* La2Si (space group Cmcm): HSE06 hybrid DFT (remark: doubtful: it includes the strain energy of another functional's geometry) ΔE$_{f}$ -0.57 eV per atom
* AgZnVO$_{4}$ (space group No. 82), (100) biaxial strain, ε = -0.8%: HISS V/N 15.4 A^3/atom
* TaRhCoZn (space group I-4m2), at 20 GPa: PET-MAD-S 1.6 (machine-learned potential) (remark: without LO-TO splitting) maximum zone-center phonon frequency (no LO-TO splitting) 262 cm⁻¹
* Ca$_{4}$Zn$_{4}$SiGe$_{3}$ (space group No. 44): r2SCAN meta-GGA mean density of states in a window of roughly ±0.4 eV centred on E$_{F}$ 0.231 states/eV per atom, highest zone-center phonon frequency of the computed cell 325.3 cm⁻¹, alloy formation enthalpy from the P63/mmc parent compounds CaZnSi and CaZnGe 0.248 meV per atom
* Sc2TiInN (space group P4/mmm): DFT (PBEsol) computed band-gap energy 0.00 eV
* KAsF$_{6}$ (space group No. 148), +3% [0001] uniaxial strain: r2SCAN meta-GGA ε(0) 5.6
* TaMo8 (space group I4/mmm): HSE06 hybrid DFT bulk modulus 279 GPa
* LuAlB2O6 (space group R-3): DFT (PBEsol) computed band-gap energy 5.71 eV
* BaZn2Si2 (space group P-3m1): r2SCAN meta-GGA V/N 23.5 A^3/atom
* antiperovskite Sc$_{3}$BPb: DFT (PBEsol) bulk modulus 85 GPa
* Zr$_{3}$In (space group No. 194): AM05 ΔE$_{f}$ -0.27 eV per atom
* Fe2P (space group I4/mcm): DFT (PBEsol) (remark: without LO-TO splitting) maximum zone-center phonon frequency (no LO-TO splitting) 481 cm⁻¹
* Ga$_{2}$AlB$_{2}$P$_{5}$ (space group No. 160): r2SCAN0+SOC computed band-gap energy 2.19 eV
* TiAu2 (space group I4/mmm), +2.4% biaxial strain in the (100) plane, other dimensions held: r2SCAN+D3(BJ) magnetic moment 0.21 Bohr magnetons per atom
* Hf$_{3}$VC$_{4}$ (space group No. 139), lattice fixed to that of Hf$_{3}$TaC$_{4}$: PBEsol+DMFT largest persistent d-electron local moment in the paramagnet 0.285 μ_B, maximum equal-time d-shell moment 1.771 μ_B, effective mass enhancement 1.173
* ilmenite-type SnTiO3 (space group R-3): DFT (PBEsol) V/N 15.2 A^3/atom